Computed values

When CaIrIn$_2$ (No. 63) is calculated with vdW-DF-C09, the mean density of states in a window of roughly ±0.2 eV centred on E$_F$ is 0.471 states/eV per atom.
We ran r2SCAN meta-GGA on a (110)-oriented Pt$_4$Ni surface (No. 87) (8.6 Å film) and found that its mean density of states in a window of roughly ±0.2 eV centred on E$_F$ is 1.378 states/eV per atom, its degree of spin polarisation around E$_F$ is -23.01 % and its maximum site-projected spin moment is 1.043 μ_B.
We ran r2SCAN meta-GGA on a (010)-oriented TaMoN surface (No. 8) (4.4 Å film) and found that its mean density of states in a window of roughly ±0.2 eV centred on E$_F$ is 0.459 states/eV per atom.
We ran r2SCAN meta-GGA on a (110)-oriented Ag$_7$Cu$_3$ surface (No. 99) (8.0 Å film) (remark: doubtful) and found that its mean density of states in a window of roughly ±0.2 eV centred on E$_F$ is 0.245 states/eV per atom.
We ran MS-PBEl on a (110)-oriented Ti$_3$ZnAl surface (No. 63) (7.6 Å film) and found that its mean density of states in a window of roughly ±0.2 eV centred on E$_F$ is 1.100 states/eV per atom.
When the (11-20) surface of Co3Zn (P-6m2) (6.3 Å film) is calculated with HSE06 hybrid DFT (remark: doubtful: the cells may be in different spin or electronic states, so their differences needn't come from the stated change), the mean density of states in a window of roughly ±0.2 eV centred on E$_F$ is 0.267 states/eV per atom, the degree of spin polarisation around E$_F$ is 8.67 % and the maximum site-projected spin moment is 2.130 μ_B.
When Mg$_2$Pd$_3$Zn (No. 123) is calculated with r2SCAN meta-GGA, the mean density of states in a window of roughly ±0.2 eV centred on E$_F$ is 0.270 states/eV per atom.
When a (101)-oriented NbGa surface (No. 141) (10.7 Å film) is calculated with r2SCAN meta-GGA, the mean density of states in a window of roughly ±0.2 eV centred on E$_F$ is 0.494 states/eV per atom.
When a (100)-oriented RhNi$_3$ surface (No. 59) (8.2 Å film) is calculated with r2SCAN+rVV10, the mean density of states in a window of roughly ±0.2 eV centred on E$_F$ is 1.176 states/eV per atom, the degree of spin polarisation around E$_F$ is -75.16 % and the maximum site-projected spin moment is 0.995 μ_B.
When a (001)-oriented Mg$_2$Pd$_2$Ga$_3$ surface (No. 12) (18.6 Å film) is calculated with r2SCAN+SOC, the mean density of states in a window of roughly ±0.2 eV centred on E$_F$ is 0.320 states/eV per atom.
We ran MS-PBEl on a freestanding sheet of HfNbSn$_2$S$_8$ (No. 6) (2 layers) and found that its mean density of states in a window of roughly ±0.2 eV centred on E$_F$ is 0.351 states/eV per atom.
When LaPdAuSn$_2$ (No. 11) is calculated with DFT (PBEsol), the mean density of states in a window of roughly ±0.2 eV centred on E$_F$ is 0.427 states/eV per atom, the G$_{Hill}$ is 26.89 GPa, the Hill Young's modulus E$_H$ is 73.98 GPa, the Hill-averaged Poisson ratio is 0.376, the longitudinal wave speed c$_L$ in a polycrystal is 3.697 km/s and the transverse wave speed c$_T$ in a polycrystalline solid is 1.649 km/s.
When a (11$\bar{2}$0)-oriented MnFe$_2$Ni surface (No. 156) (4.9 Å film) is calculated with r2SCAN meta-GGA, the mean density of states in a window of roughly ±0.2 eV centred on E$_F$ is 0.699 states/eV per atom, the degree of spin polarisation around E$_F$ is -50.51 % and the maximum site-projected spin moment is 4.208 μ_B.
When a (110)-oriented La$_4$Ag$_3$Cu surface (No. 123) (5.2 Å film) is calculated with DFT-LDA, the mean density of states in a window of roughly ±0.2 eV centred on E$_F$ is 1.590 states/eV per atom.
We ran HSE06 hybrid DFT on a slab cut parallel to the (110) plane of NiCu$_4$ (about 8 Å thick ({210} on the underlying cubic axes)) and found that its mean density of states in a window of roughly ±0.2 eV centred on E$_F$ is 0.304 states/eV per atom.
When a (110)-oriented AuBi surface (No. 225) (18.6 Å film) is calculated with DFT-LDA, the mean density of states in a window of roughly ±0.2 eV centred on E$_F$ is 0.503 states/eV per atom.
We ran HSE06 hybrid DFT on the (101) surface of Fe2PtPdNi2 (P4/mmm) (5.1 Å film) and found that its mean density of states in a window of roughly ±0.2 eV centred on E$_F$ is 0.403 states/eV per atom, its degree of spin polarisation around E$_F$ is -29.64 % and its maximum site-projected spin moment is 3.475 μ_B.
We ran r2SCAN meta-GGA on a (10$\bar{1}$1)-oriented Co$_2$NiCu$_2$ surface (No. 166) (8.5 Å film) and found that its mean density of states in a window of roughly ±0.2 eV centred on E$_F$ is 0.770 states/eV per atom, its degree of spin polarisation around E$_F$ is -63.53 % and its maximum site-projected spin moment is 2.059 μ_B.
We ran HSE06 hybrid DFT on a (11$\bar{2}$0)-oriented Hf$_3$N surface (No. 182) (11.0 Å film) and found that its mean density of states in a window of roughly ±0.2 eV centred on E$_F$ is 0.643 states/eV per atom.
When the (100) surface of ZrTiN (Pmmn) (9.5 Å film) is calculated with DFT-LDA, the mean density of states in a window of roughly ±0.2 eV centred on E$_F$ is 0.839 states/eV per atom.
When RuIr2Co2 (R-3m) is calculated with r2SCAN+rVV10, the mean density of states in a window of roughly ±0.2 eV centred on E$_F$ is 1.079 states/eV per atom, the degree of spin polarisation around E$_F$ is -15.48 % and the maximum site-projected spin moment is 1.998 μ_B.
We ran r2SCAN meta-GGA on the (11-20) surface of Hf2ZnC (R-3m) (6.5 Å film) and found that its mean density of states in a window of roughly ±0.2 eV centred on E$_F$ is 0.665 states/eV per atom.
We ran r2SCAN-L on a slab cut parallel to the (001) plane of PtPd$_8$Sn$_2$ (about 12 Å thick (on the ordered crystal's own axes)) and found that its mean density of states in a window of roughly ±0.2 eV centred on E$_F$ is 0.586 states/eV per atom.
When a (100)-oriented V$_2$Co$_2$Zn surface (No. 127) (10.1 Å film) is calculated with r2SCAN meta-GGA (remark: doubtful), the mean density of states in a window of roughly ±0.2 eV centred on E$_F$ is 0.761 states/eV per atom, the degree of spin polarisation around E$_F$ is -1.35 % and the maximum site-projected spin moment is 1.373 μ_B.